Crystal & Case & Functional & Si-C distance (bond to the leaving group) [Å] & Magnitude of the imaginary frequency [cm-1] & Si-O distance (forming bond) [Å] & Angle between the forming bond and the bond to the leaving group [degrees] \\
\hline
second transition state in the aqueous cleavage of the Si-C bond of SiF3-CH2Si(OH)3 (a cluster model of SiC or SiCO) by HF & 3 further explicit waters, etchant at 1 mol/L, associative path; at this point: Si-O forms, Si-C breaks and H transfer & B3LYP-D4/C-PCM & 1.993 & 1190 & 2.993 & 60 \\